First-principles data

gaseous WCl5(OtBu)⁻, doublet, anion of: (tert-butoxo)pentachlorotungsten | ωB97X-D3(BJ) | zero-point energy 3.622 eV
gaseous Ta(CH2SiMe3)Cl4⁻, doublet, anion of: tetrachloro(trimethylsilylmethyl)tantalum | ωB97X-D3(BJ) | zero-point energy 3.884 eV
gaseous Fe(CO)3(thf)⁺, quartet, cation of: tricarbonyl(tetrahydrofuran)iron | ωB97X-D3(BJ) (remark: a ground state's spin is unsure) | zero-point energy 3.866 eV
gaseous Fe(CO)4(PMe3), name: tetracarbonyl(trimethylphosphine)iron | ωB97X-D3(BJ) | zero-point energy 4.117 eV
gaseous TiH(vinyl)3, name: hydridotrivinyltitanium | ωB97X-D3(BJ) | zero-point energy 3.578 eV
gaseous CrO2(OiPr)2, name: diisopropoxodioxochromium | ωB97X-D3(BJ) | zero-point energy 5.610 eV
gaseous Ni(OH)(dmap)⁺, doublet, cation of: (1-dimethylamino-2-propoxo)(hydroxo)nickel | ωB97X-D3(BJ) | zero-point energy 5.166 eV
gaseous YCl3(py)⁻, doublet, anion of: trichloro(pyridine)yttrium | ωB97X-D3(BJ) | zero-point energy 2.458 eV
gaseous Co(NH2)(cod), name: amido(1,5-cyclooctadiene)cobalt | ωB97X-D3(BJ) | zero-point energy 5.670 eV
gaseous Sc(SMe)3⁺, doublet, rearranged, cation of: tris(methanethiolato)scandium | ωB97X-D3(BJ) | zero-point energy 3.197 eV
gaseous InCl2(hfac)⁺, doublet, cation of: dichloro(hexafluoroacetylacetonato)indium | ωB97X-D3(BJ) | zero-point energy 1.868 eV
gaseous WF5(NiPr2)⁺, doublet, cation of: (diisopropylamido)pentafluorotungsten | ωB97X-D3(BJ) (remark: the ion is at best metastable) | zero-point energy 5.698 eV